First-principles data

Compound & Space group & Functional & Remark & Energy of mixing from AsOF and POF in the Cc structure [meV/atom] \\
\hline
AsP3O4F4 & P1 & HSE06+D3(BJ) & doubtful: it includes the strain energy of another functional's geometry & -4.158 \\